Calculated properties

bare rutile SnO$_{2}$(110), ordered monolayer of the carboxylic acid C13H10O2 (R-COOH → RCOO* + H*, R = biphenyl-4-yl, H* on a surface anion); optB88-vdW on rev-vdW-DF2 geometries (remark: not checked against measurements; sensitive to the slab's thickness; a small difference, which magnifies errors; at one density or more, not every molecule is bonded to the surface; at one density or more, protons moved, so the layer isn't quite the equation's product); ΔE$_{rxn}$ per additional molecule for a coverage change from 3.11 to 4.66 nm⁻² (exothermic if negative) -2.3 eV
hydroxylated alpha-phase Al$_{2}$O$_{3}$ (1-102) carrying terminal OH at 4.1 nm⁻² and bridging OH at 4.1 nm⁻², ordered monolayer of the aminosilane C8H21NSi (O-H* + R-SiMe2(NMe2) → O-SiMe2R* + HNMe2, R = butyl); r²SCAN+rVV10 on rev-vdW-DF2 geometries (remark: not checked against measurements; a small difference, which magnifies errors); ΔE$_{rxn}$ per additional molecule for a coverage change from 2.05 to 2.74 nm⁻² (exothermic if negative) -0.7 eV
bare rutile TiO$_{2}$(110), ordered monolayer of the phosphonic acid C18H39O3P (R-PO(OH)2 → RPO3H* + H*, R = octadecyl, H* on a surface anion); optB88-vdW on rev-vdW-DF2 geometries (remark: not checked against measurements; sensitive to the slab's thickness; a small difference, which magnifies errors; at one density or more, not every molecule is bonded to the surface; at one density or more, protons moved, so the layer isn't quite the equation's product); ΔE$_{rxn}$ per additional molecule for a coverage change from 3.49 to 5.23 nm⁻² (exothermic if negative) -3.0 eV
bare m-ZrO$_{2}$(-111) surface, ordered monolayer of the phosphonic acid C6H6F9O3P (R-PO(OH)2 → RPO3H* + H*, R = 1H,1H,2H,2H-perfluorohexyl, H* on a surface anion); optB88-vdW on rev-vdW-DF2 geometries (remark: not checked against measurements; a small difference, which magnifies errors; at one density or more, protons moved, so the layer isn't quite the equation's product); ΔE$_{rxn}$ per additional molecule for a coverage change from 2.25 to 3.38 nm⁻² (exothermic if negative) -3.1 eV
pristine Pt(111), ordered monolayer of the carboxylic acid C7H6O2 (R-COOH → RCOO* + ½ H2, R = phenyl); BEEF-vdW on rev-vdW-DF2 geometries (remark: not checked against measurements; a small difference, which magnifies errors); ΔE$_{rxn}$ per additional molecule for a coverage change from 3.75 to 4.28 nm⁻² (exothermic if negative) 0.2 eV; ΔE$_{rxn}$ per additional molecule for a coverage change from 4.28 to 5.00 nm⁻² (exothermic if negative) -0.1 eV
bare Ta(110), ordered monolayer of the thiol C11H24S (R-SH → RS* + ½ H2, R = undecyl); BEEF-vdW on rev-vdW-DF2 geometries (remark: not checked against measurements; a small difference, which magnifies errors); ΔE$_{rxn}$ per additional molecule for a coverage change from 3.72 to 4.35 nm⁻² (exothermic if negative) -3.2 eV; ΔE$_{rxn}$ per additional molecule for a coverage change from 4.35 to 5.21 nm⁻² (exothermic if negative) -1.0 eV
pristine Ir(111), ordered monolayer of the phosphonic acid C12H24F3O3P (R-PO(OH)2 → RPO3H* + ½ H2, R = 12,12,12-trifluorododecyl); BEEF-vdW on rev-vdW-DF2 geometries (remark: not checked against measurements; a thicker slab probably binds a little more strongly; a small difference, which magnifies errors); ΔE$_{rxn}$ per additional molecule for a coverage change from 3.14 to 3.93 nm⁻² (exothermic if negative) -1.3 eV; ΔE$_{rxn}$ per additional molecule for a coverage change from 3.93 to 4.49 nm⁻² (exothermic if negative) -1.5 eV
pristine Ag(111), ordered monolayer of the thiol C11H22S (R-SH → RS* + ½ H2, R = undec-10-enyl); optB88-vdW on rev-vdW-DF2 geometries (remark: not checked against measurements; without the metal adatoms that real thiolates bind; a small difference, which magnifies errors); ΔE$_{rxn}$ per additional molecule for a coverage change from 3.97 to 4.63 nm⁻² (exothermic if negative) -2.1 eV; ΔE$_{rxn}$ per additional molecule for a coverage change from 4.63 to 5.56 nm⁻² (exothermic if negative) -1.2 eV